Calculated properties

formula  symmetry  case  method  remark  result
glaserite-type Rb3NaRu2O8  -  neutral ruthenium vacancy defect, 42-site supercell, all Δμ = 0 relative to the elemental phases  DFT-HSE06  doubtful: it includes the strain energy of another functional's geometry  formation energy 10.60 eV
tetragonal W5RuPt4  P4/mmm  (101)-oriented surface, 10.8 Å thick film  DFT-r2SCAN  -  mean nearest-neighbor separation 2.649 angstrom; film thickness (nucleus to nucleus) 10.14 angstrom; shortest interatomic distance 2.485 angstrom